crystal & symmetry & method & energy of mixing from Hf2ZrAl and Hf2ZrGa in the Pmm2 structure [meV/atom] \\
\hline
orthorhombic Hf4Zr2AlGa & Pmm2 & PET-OMat-S (machine-learned potential) & 3.656 \\